First-principles data

Compound  Space group  System  Method  Remark  Result
cluster-model (Si10, H-capped, (100)-like) edge SiHF-Si bond under oxidation by H2O2 with NH3 in aqueous solution  -  3 extra explicit H2O, preassociated etchant at 1 mol/L, multistep oxidation  LC-ωPBE-D3(BJ)/SMD//B3LYP-D4  this method missed its lab check  effective activation Gibbs energy at 25 °C (maximum rise above the lowest preceding minimum, reactants included) 42.8 kJ/mol; log10 of the Eyring rate constant per bond (s⁻¹) at 25 °C and 1 M preassociated etchant 5.3
BHI2/Mo(111) adsorption system  -  -  rev-vdW-DF2  some starts fell apart, so it may be short-lived  shortest I-Mo distance (adsorbate I, surface Mo) 2.87 Å; longest intra-adsorbate I-B bond length 2.18 Å; internal B-H bond length of the adsorbate 1.19 Å
Ge(100)-2×1 surface saturated with H–Ge–Ge–OH dimers, all oriented the same way within a row  -  surface O atom (bonded to Ge, and to Al of the adsorbate; level with the adsorbate-free surface's top heavy atom) beside the adsorbed product of the step O-H* + AlMe2(OiPr) → O-AlMe(OiPr)* + CH4, adsorbed at a surface density of 0.78 × 10¹⁴ per cm²  PBEsol ΔSCF on r2SCAN+rVV10 geometries  its lab check passed, but had no case like this; the product may have lower forms  O 1s binding energy (referenced to the vacuum level of the adsorbate-free surface, calibrated to one measured line) 534.53 eV
bare Al(111) surface  -  C atom (in CH3Al; bonded to 3 H and Al) of the adsorbed product of the step AlMe2* → AlMe* + Me* (earlier: AlMe3 monomer dissociates at its bond to Me), adsorbed at a surface density of 0.91 × 10¹⁴ per cm²  r2SCAN ΔSCF on r2SCAN+rVV10 geometries  its lab check passed, but had no case like this; the product may have lower forms  EB(C 1s) (EF = 0, calibrated to one experimental line) 283.69 eV
O vacancy with added H and F near the interface of nitrided SiO2 on the polar faces of 4H-SiC  -  depth 0.9 Å in the nitrided amorphous SiO2 from interface 1 with the Si-face (0001) 4H-SiC  r²SCAN  one site in one model; shallow levels aren't counted  favored charge state with the Fermi energy at the 4H-SiC VBM 2 e; stable charge state at the CBM of 4H-SiC 0.00 e
interstitial F at the coincidence interface of tetragonal MoSi2(110) with N-terminated wurtzite AlN(000-1)  -  most favorable segregation site, 1 solute per 0.71 nm², supercell with 4:9 surface cells, rotation angle 0.1°, in-plane strains in AlN of -2.8% and -3.1%  r²SCAN  an idealized interface, with no sites tried inside the AlN  shortest F-Si distance from the solute 1.65 Å; Bader charge of the F solute -0.95 e; Voronoi volume of the F solute 14.4 Å^3
amorphous indium-gallium oxide (3:1 In:Ga)  -  In atom (bonded to 5 O; 2.52 Å from the defect) at interstitial H (charge -1; as a hydroxyl; nearest metals In at 2.5 Å, In at 2.5 Å, In at 2.8 Å, In at 3.0 Å and In at 3.3 Å)  r²SCAN  not checked against measurements; a learned potential made the glass; it may ionize in a larger cell; metals trap two of the electrons, and in HSE06 such forms are almost never as stable as charge +1; includes a lasting rearrangement of the glass; without the cell's charged background, about 0.2 eV higher per unit of positive charge; with the core hole its sign may differ  initial-state ΔBE(In 1s) vs. the In mean in the defect-free film 0.15 eV; In 1s BE shift (initial state only, same atom, defective minus pristine) -0.11 eV
Cl adsorbed on the Si-terminated (112) surface of tetragonal MoSi2 with 5.6 preadsorbed I atoms per nm²  -  surface cell area 1.24 nm²  RPBE//rev-vdW-DF2  the same calculation in rev-vdW-DF2 missed its lab check on clean surfaces; the surface itself rearranges; the search may have missed a lower arrangement of the layer  Ead (negative = bound) -2.17 eV; ΔΔE_ads vs. clean surface (positive = weaker binding) 1.28 eV
wurtzite AlN  P63mc  Hf on Al's site next to O on N's site, charge +1, spin 1/2, about C1 symmetry, nucleus: Al with 3 N at 1.89 to 1.90 Å and 1 O at 2.02 Å, 2.97 Å from the atom with the most spin  HSE  -  ²⁷Al quadrupolar coupling constant 12.3 MHz; EFG asymmetry parameter η 0.20; integrated spin magnetization in the atom's Voronoi volume 0.186 electrons; local s-channel spin population (PAW-sphere projection) 0.010 electrons; atomic p spin population ρp (PAW sphere) 0.028 electrons; integrated d spin density inside the atomic PAW sphere 0.016 electrons
c-[C(CHC)CH(O)CHCHCH]* + O* → c-[C(CHC)CH(O)CHCCH]* + OH* on Rh(100)  -  -  rev-vdW-DF2  -  C-H separation at the saddle point for the dissociating bond 1.42 Å; H-O bond length in the transition state (forming bond) 1.26 Å; modulus of the imaginary harmonic frequency of the transition structure on a rigid slab 1592 cm-1; net atomic Bader charges summed over the adsorbate in the transition state -1.60 e; zero-point energy correction to the forward activation energy -0.14 eV
CaTiO3 perovskite with 2 Nb on Ti sites and 1 calcium vacancy per 8 f.u.  -  most stable configuration found, fully relaxed, P1 symmetry, pseudocubic a ≤ b ≤ c  LDA  not checked against measurements; the perovskite cell's tilts and polarity may come from its cation order  mean bridging-anion bond angle between neighbouring octahedra 153.1 °; largest departure of a unit-cell angle from 90° 1.3 °
cubic TiN  No. 225  (100) cleavage through a layer of substitutional Fe on Ti sites, 2.79 Fe/nm² (1 per 4 in-plane primitive cells), charge-neutral cell, cleaved between planes 2.12 Å apart, Ti and N in the outermost layer of both faces  RPBE on rescaled r2SCAN geometries  not checked against measurements  rigid ΔW_sep per Fe atom (doped minus pure crystal) -0.24 eV; maximum traction under rigid separation (estimated at the r2SCAN peak-traction opening) 25.9 GPa; relative change in peak traction compared with the pure crystal, estimated at the r2SCAN peak opening -4.0 %